compound  system  functional  remark  stable charge state throughout the Si band gap [e]
SiO2/Si(001)  Si dangling bond (backed by three Si, a model of the Pb1 centre) with added Cl near the interface, depth in Si = 0.7 Å, relative to interface 2  HISS  one site in one model; shallow levels aren't counted; a lower structure may be missing  0.00